Calculated properties

Compound & Symmetry & Case & Functional & Total magnetic moment per atom [Bohr magnetons per atom] \\
\hline
VCo2Ge & Fm-3m & on the lattice of VCo2Si & DFT-PBE & 0.74 \\
TiZn2 & P6_3/mmc & - & WC & 0.40 \\
Mg2Nb2CrO8 & C2/c & - & PBE+U & 0.00 \\
Mn3Co2Ni & P4/mmm & -0.8% biaxial strain in the (001) plane & DFT-PBE & 2.15 \\